Computed values

P2Pd5Sr [Immm] / r²SCAN / resistivity times mean free path along worst axis: 21.6 ×10⁻¹⁶ Ω m²
AsRh2Sr2 [C2/c] / r²SCAN / resistivity times mean free path along worst axis: 130 ×10⁻¹⁶ Ω m²
Ca3Si4 [Immm] / r²SCAN / resistivity times mean free path along worst axis: 29.5 ×10⁻¹⁶ Ω m²
NiAs-type AlP / r²SCAN / resistivity times mean free path along worst axis: 55.1 ×10⁻¹⁶ Ω m²
LaNPdSi [P4/nmm] / r²SCAN / resistivity times mean free path along worst axis: 21.4 ×10⁻¹⁶ Ω m²
Pd2Sc3Zn7 [R-3m] / r²SCAN / resistivity times mean free path along worst axis: 12.9 ×10⁻¹⁶ Ω m²
AlIrLa [Pnma] / r²SCAN / resistivity times mean free path along worst axis: 25.4 ×10⁻¹⁶ Ω m²
AgMg6Pt5 [P2/m] / r²SCAN / resistivity times mean free path along worst axis: 18.3 ×10⁻¹⁶ Ω m²
As3P [Pmm2] / r²SCAN / resistivity times mean free path along worst axis: 142 ×10⁻¹⁶ Ω m²
CTeY2 [P63/mmc] / r²SCAN / resistivity times mean free path along worst axis: 191 ×10⁻¹⁶ Ω m²
CPdTi2 [R-3m] / r²SCAN / resistivity times mean free path along worst axis: 19.5 ×10⁻¹⁶ Ω m²
CaNi12 [I4/mmm] / r²SCAN / resistivity times mean free path along worst axis: 11.4 ×10⁻¹⁶ Ω m² / spin polarisation of current: 64 %
La2RuZn6 [C2/m] / r²SCAN / resistivity times mean free path along worst axis: 29.6 ×10⁻¹⁶ Ω m²
Mg7Zr [P-6m2] / r²SCAN / resistivity times mean free path along worst axis: 16.7 ×10⁻¹⁶ Ω m² / spin polarisation of current: 5 %
Ga2OY6 [P21/c] / r²SCAN / resistivity times mean free path along worst axis: 85.1 ×10⁻¹⁶ Ω m² / spin polarisation of current: 94 %
Mn2NiPtSb2 [R3m] / r²SCAN / resistivity times mean free path along worst axis: 19.3 ×10⁻¹⁶ Ω m² / spin polarisation of current: 80 %
P2S3SnY6 [C2/m] / r²SCAN / resistivity times mean free path along worst axis: 26.6 ×10⁻¹⁶ Ω m²
AgGePd5 [P4/mmm] / r²SCAN / resistivity times mean free path along worst axis: 15.6 ×10⁻¹⁶ Ω m²
As4Cr3V [P2/m] / r²SCAN / resistivity times mean free path along worst axis: 38.6 ×10⁻¹⁶ Ω m² / spin polarisation of current: 29 %
NiPtRhZr [Pmmm] / r²SCAN / resistivity times mean free path along worst axis: 18.0 ×10⁻¹⁶ Ω m² / spin polarisation of current: -15 %
PdPt3Ta [C2/c] / r²SCAN / resistivity times mean free path along worst axis: 19.5 ×10⁻¹⁶ Ω m²
CrNPtV2 [P4/mmm] / r²SCAN / resistivity times mean free path along worst axis: 11.5 ×10⁻¹⁶ Ω m² / spin polarisation of current: 10 %
Sc4Bi2O [I4/mmm] / r²SCAN / resistivity times mean free path along worst axis: 49.0 ×10⁻¹⁶ Ω m²
NScSnTi [P63mc] / r²SCAN / resistivity times mean free path along worst axis: 33.1 ×10⁻¹⁶ Ω m²
Fe4GaIr [P4/mmm] / r²SCAN / resistivity times mean free path along worst axis: 15.8 ×10⁻¹⁶ Ω m² / spin polarisation of current: 67 %
Ga2La4Si5 [P2/m] / r²SCAN / resistivity times mean free path along worst axis: 38.7 ×10⁻¹⁶ Ω m²
Ta3C2 [P-3m1] / r²SCAN / resistivity times mean free path along worst axis: 74.6 ×10⁻¹⁶ Ω m²
Al2Cu4TiZn [P4/mmm] / r²SCAN / resistivity times mean free path along worst axis: 15.7 ×10⁻¹⁶ Ω m²
InLa4N [Cmcm] / r²SCAN / resistivity times mean free path along worst axis: 50.1 ×10⁻¹⁶ Ω m²
FeIrPt2Rh4 [P2/m] / r²SCAN / resistivity times mean free path along worst axis: 22.0 ×10⁻¹⁶ Ω m²
Au6Ca5La [Cmmm] / r²SCAN / resistivity times mean free path along worst axis: 14.8 ×10⁻¹⁶ Ω m²
Co3Ir3Ti2 [Pmmm] / r²SCAN / resistivity times mean free path along worst axis: 15.4 ×10⁻¹⁶ Ω m²